[GAM] monoclinic HgMgZnS3 (Cm, monoclinic): hole effective mass (harmonic mean over directions) = 0.504 m_e, formation energy referenced to the R3m phases of HgZn2S3 and HgMg2S3 = 2.863 meV/atom
[r2SCAN+rVV10] orthorhombic BaCu2GeSe4 (I222, orthorhombic) (remark: doubtful: the gap is so narrow that the bands may be inverted): hole effective mass (harmonic mean over directions) = 0.454 m_e